First-principles data

Crystal  Symmetry  System  Functional  Result
Ag2SiO3(011) slab  P212121  terminated by half a layer of Ag, with Ag beneath  r2SCAN meta-GGA  outer atoms move out from slab middle (Ag) -0.68 Å
A15 Cr3Si(110) slab  -  terminated by half a layer of Cr, with Cr and Si beneath  r2SCAN meta-GGA  outer atoms move out from slab middle (Cr) 0.03 Å
6H-perovskite Ir2YBa3O9(10-10) slab  -  terminated by half a layer of Ba2Y2, with O beneath  r2SCAN meta-GGA  outer atoms move out from slab middle (Ba) -0.30 Å; outer atoms move out from slab middle (Y) -0.15 Å
Ga3Co(111) slab  P42/mnm  terminated by half a layer of Ga, with Ga beneath  r2SCAN meta-GGA  outer atoms move out from slab middle (Ga) -0.05 Å
Ni6ZnAl8  R-3  (10-11) surface, ending in half a plane of Zn over Ni  r2SCAN meta-GGA  outer atoms move out from slab middle (Zn) -0.16 Å
Rh5CrMg2B2(001) slab  P4/mbm  terminated by half a layer of Mg2CrB2, with 5 Rh beneath  r2SCAN meta-GGA  outer atoms move out from slab middle (Mg) -0.11 Å; outer atoms move out from slab middle (Cr) 0.08 Å; outer atoms move out from slab middle (B) -0.30 Å
SmCu4Ag  F-43m  (110) surface, ending in half a plane of Cu over SmCu2Ag  r2SCAN meta-GGA  outer atoms move out from slab middle (Cu) -0.20 Å
Pt2Ba(111) slab  Fd-3m  terminated by half a layer of Pt, with Ba beneath  r2SCAN meta-GGA  outer atoms move out from slab middle (Pt) -0.24 Å
NbZrO4(100) slab  C2/m  O-terminated, with Nb, O and O beneath  r2SCAN meta-GGA  outer atoms move out from slab middle (O) -0.17 Å
InCoLa3S7(10-10) slab  P63  terminated by half a layer of Co, with S beneath  r2SCAN meta-GGA  outer atoms move out from slab middle (Co) -0.80 Å
KNbF6  P42/mcm  (001) surface, ending in half a plane of K over 2 F  r2SCAN meta-GGA  outer atoms move out from slab middle (K) -0.53 Å
Y5Ge4  Cmce  (100) surface, ending in Ge over 2 Y  r2SCAN meta-GGA  outer atoms move out from slab middle (Ge) -0.09 Å
Al2GeS(001) slab  I-42d  terminated by half a layer of Al, with GeS beneath  r2SCAN meta-GGA  outer atoms move out from slab middle (Al) -1.74 Å
InAg2LaF8(101) slab  P2/m  F-terminated, with F and 2 F beneath  r2SCAN meta-GGA  outer atoms move out from slab middle (F) 0.06 Å
WY2O6(011) slab  P212121  terminated by half a layer of O, with O beneath  r2SCAN meta-GGA  outer atoms move out from slab middle (O) 0.07 Å
NbBO4(112) slab  I41/amd  O-terminated, with O and NbB beneath  r2SCAN meta-GGA  outer atoms move out from slab middle (O) -0.04 Å
ScPdF6(10-1) slab  P-1  F-terminated, with 2 F beneath  r2SCAN meta-GGA  outer atoms move out from slab middle (F) -0.14 Å
NbAu2  P6/mmm  (10-11) surface, ending in Au over Nb  r2SCAN meta-GGA  outer atoms move out from slab middle (Au) -0.01 Å
HfTe(001) slab  P4/nmm  Te-terminated, with Hf beneath  r2SCAN+rVV10  outer atoms move out from slab middle (Te) 0.07 Å
Bi2Pb2Te5(0001) slab  P-3m1  Te-terminated, with Pb beneath  r2SCAN+rVV10  outer atoms move out from slab middle (Te) 0.02 Å
CuY2O4(100) slab  Cmce  terminated by half a layer of CuO2, with Y beneath  r2SCAN meta-GGA  outer atoms move out from slab middle (O) -0.37 Å; outer atoms move out from slab middle (Cu) -0.07 Å
ZrNBr(0001) slab  R-3m  Br-terminated, with Zr beneath  r2SCAN+rVV10  outer atoms move out from slab middle (Br) 0.00 Å
C20H32CdN4O6S2(01-1) slab  P-1  terminated by H (out of C2O2NH2), with H, 2 H (out of NH2), C2H (out of C3H3), CH2 (out of C3H3), N (out of NH2), 3 H, H, H, C2O2NH (out of C2O2NH2) and C2OH2 beneath  r2SCAN+rVV10  outer atoms move out from slab middle (H) -0.06 Å
Ru2EuSi2(001) slab  I4/mmm  terminated by half a layer of Eu, with Si beneath  r2SCAN meta-GGA  outer atoms move out from slab middle (Eu) -0.25 Å
inverse spinel Ga2NiO4(100) slab  P4122  terminated by half a layer of O, with half a layer of Ga2O2 and NiGa3O4 beneath  r2SCAN+U  outer atoms move out from slab middle (O) 0.00 Å
GaNiLa(001) slab  P21/c  LaGa-terminated, with Ni beneath  r2SCAN meta-GGA  outer atoms move out from slab middle (Ga) -0.07 Å; outer atoms move out from slab middle (La) -0.11 Å
CrCs2Cl4(101) slab  I4/mmm  terminated by half a layer of Cl, with Cs beneath  r2SCAN+rVV10  outer atoms move out from slab middle (Cl) -0.14 Å
CuHf2Si4(110) slab  Cmcm  Hf-terminated, with Si, Si and Cu beneath  r2SCAN meta-GGA  outer atoms move out from slab middle (Hf) -0.21 Å
Sn3Ca9N2(10-10) slab  P-3m1  terminated by half a layer of CaSn, with 2 Ca beneath  r2SCAN meta-GGA  outer atoms move out from slab middle (Ca) -0.28 Å; outer atoms move out from slab middle (Sn) -0.18 Å
Sn2Al2Sr3(001) slab  Immm  Sr-terminated, with Sn beneath  r2SCAN meta-GGA  outer atoms move out from slab middle (Sr) -0.06 Å
AsPO5  P212121  (011) surface, ending in O over O, P and 2 O  r2SCAN meta-GGA  outer atoms move out from slab middle (O) 0.03 Å
Ca19In8N7  Fm-3m  (100) surface, ending in In4N over 5 Ca  r2SCAN meta-GGA  outer atoms move out from slab middle (N) -0.07 Å; outer atoms move out from slab middle (In) -0.15 Å